Q: What does DFT (LDA) give for BaSr (Cmmm)?
A: The frequency of the lowest Γ-point optical mode (negative values denote imaginary frequencies) is 30.32 cm⁻¹.

Task: estimate the DFT-PBEsol result for TiNb₂ intermetallic (Fd3̄m) (remark: doubtful).
Answer: bulk resistivity at room temperature 82.4 μΩ-cm

Q: What does DFT-HSE06 give for CaCo₂As₂ (calcium cobalt arsenide) (P3̄m1)?
A: The N(E) within ~0.2 eV of EF is 0.525 states/eV per atom.

Q: What does DFT-r2SCAN give for ordered Si₀.₅Ge₀.₁Sn₀.₄ (I4̄m2)?
A: The direction-averaged hole mass mh (harmonic mean) is 0.117 m_e.

Q: What does SOGGA give for TiZrSnC (titanium zirconium tin carbide) (P6₃mc)?
A: The N(E) within ~0.2 eV of EF is 0.435 states/eV per atom.

Q: What does PET-MAD-S 1.6 (machine-learned potential) give for Ga₆AsSb₅ (Pmm2)?
A: The ΔEf is -0.26 eV/atom.

Task: estimate the LAK result for PtPdNi₂Si₂ (platinum palladium nickel silicide) (P4mm) (uniaxial strain ε = -0.8% along [001]).
Answer: N(E) within ~0.2 eV of EF 0.158 states/eV per atom, energy difference ΔE with respect to the unstrained lattice 0.500 meV atom⁻¹ and longitudinal stress in uniaxial tension (+) or compression (−) -2.033 GPa

Task: estimate the HLE17 result for Sr₂MnI₆ (strontium manganese iodide) (P3̄1m).
Answer: maximum site-projected spin moment 4.568 μB

Task: estimate the DFT-r2SCAN result for Bi₄O₇ (bismuth oxide) (P1̄) ((001) plane strained biaxially by +2%, remaining dimensions unchanged).
Answer: total (electronic + ionic) dielectric constant 40.6

Q: What does PET-OMat-S (machine-learned potential) give for AgCd₂GaSe₄ (silver cadmium gallium selenide) (I4̄)?
A: The G_Hill is 16.54 GPa, the VRH-averaged elastic modulus E is 44.40 GPa, the c11 is 59.86 GPa, the c12 is 40.21 GPa, the c13 is 40.07 GPa and the c33 is 61.15 GPa.

Q: What does DFT (LDA) give for Hf₂ZrS₄Se₂ (P3m1)?
A: The ΔEf is -1.58 eV/atom.

Task: estimate the HISS result for TiRuNiZn intermetallic (Pmmm).
Answer: calculated VBM–CBM gap 0.00 eV

Q: What does DFT-PBEsol give for MgTi₂Sn intermetallic (P4/mmm)?
A: The c13 is 74.25 GPa, the c33 is 149.0 GPa, the c44 is 87.81 GPa, the Hill-averaged Poisson ratio is 0.253, the longitudinal wave speed cL in a polycrystal is 5.673 km/s and the S-wave velocity of the polycrystalline material is 3.263 km/s.

Q: What does PET-OMat-S (machine-learned potential) give for Sr2CaSnTe4 (P2/m)?
A: The G_Hill is 21.36 GPa, the VRH-averaged elastic modulus E is 53.04 GPa, the Hill-averaged Poisson ratio is 0.241, the longitudinal wave speed cL in a polycrystal is 3.570 km/s, the S-wave velocity of the polycrystalline material is 2.084 km/s and the Debye temperature from elastic constants is 209.1 K.

Task: estimate the DFT-r2SCAN result for ordered In₀.₅Al₀.₅P₀.₅As₀.₅ (Pmm2) (-1.2% (010) biaxial strain).
Answer: maximum first-shell bond length around indium 2.591 Å and εzz (z normal to the (010) plane) 0.805 %

Q: What does DFT-PBEsol give for Ta₃Rh₅ intermetallic (Cmmm) (+0.8% (001) biaxial strain)?
A: The mean atomic volume is 15.0 Å3/atom.

Task: estimate the r²SCAN+D3(BJ) result for ordered ZrPtSe₃.₅Te₀.₅ (P3m1) (remark: without LO-TO splitting).
Answer: highest phonon wavenumber at q = 0 (without LO–TO splitting) 264 cm⁻¹

Q: What does HSEsol give for SrIrZn intermetallic (P6̄m2)?
A: The frequency of the lowest Γ-point optical mode (negative values denote imaginary frequencies) is 104.0 cm⁻¹.

Q: What does DFT-r2SCAN give for In₄As₂NP (Cm) (at 0.5 GPa) (remark: without LO-TO splitting)?
A: The highest phonon wavenumber at q = 0 (without LO–TO splitting) is 462 cm⁻¹.

Q: What does DFT-r2SCAN give for Mg₂BeSTe₂ (Imm2)?
A: The CBM effective mass is 0.35 m_e.

Task: estimate the DFT-PBEsol result for ordered In₀.₂₅Al₀.₇₅As (Amm2).
Answer: mean atomic volume 24.1 Å3/atom

Q: What does DFT-PBEsol give for Zn₆SSe₅ (P3m1)?
A: The mean atomic volume is 21.8 Å3/atom.

Q: What does SevenNet-l3i5 (machine-learned potential) give for LaCuSeTe (R3̄m)?
A: The ΔEf is -1.15 eV/atom.

Task: estimate the DFT-r2SCAN result for Zr₂Fe₂Al intermetallic (Immm) (uniaxial strain ε = -3% along [100]).
Answer: maximum first-shell bond length around aluminum 2.506 Å and average Poisson strain 1.143 %